Q: What does DFT (r2SCAN) give for Co on Ta's site in TaN (P-62m) (the lowest of the inequivalent sites)?
A: The Co Bader charge is 0.62 e, the μ(Co) is 1.87 μ_B, the relaxation volume is -2.7 Å^3 and the shortest Co-N interatomic distance is 2.02 Å.

Q: What does r²SCAN on r²SCAN+rVV10 geometries give for a Co atom (in C5H5Co; bonded to 5 C, and to 3 O of the surface) of the adsorbed product of the step O-H* + CoCp2 → O-Co(C5H5)* + CpH on hydroxylated α-Al2O3(0001) termination with 15.3 μ-OH/nm² (coverage 0.73 per nm²) (remark: the program warned about the relaxation's electronic state; the product may have lower forms)?
A: The Bader effective charge of cobalt in the ground state is 1.17 e and the local spin magnetic moment on Co in the ground state is 2.54 μ_B.

Q: What does r²SCAN on r²SCAN+rVV10 geometries give for a surface Co atom (bonded to 9 Co, and to 3 C of the adsorbate; level with the adsorbate-free surface's top heavy atom) beside intact adsorbed Mo(C6H6)2 on uncovered (0001) face of cobalt (coverage 1.19 per nm²) (remark: partly dissociated, with a bond stretched by over 18%)?
A: The Bader effective charge of cobalt in the ground state is 0.14 e, the Bader charge of Co with the core hole (hole charge included) is 0.02 e, the local spin magnetic moment on Co in the ground state is 1.51 μ_B and the spin moment on the cobalt atom in the core-hole final state is 0.25 μ_B.

Q: What does DFT (r2SCAN) give for a single interstitial Co atom in a-TiSi2O6 (charge +2, mean over cells) (remark: a learned potential made the glass)?
A: The Bader atomic charge of Co at the TS of the hop is 1.36 e, the net spin moment at the transition state of migration is 3 μ_B, the nearest-neighbour distance of Co at the migration saddle point is 1.81 Å and the strain energy of the amorphous host at the migration saddle point is 3.20 eV.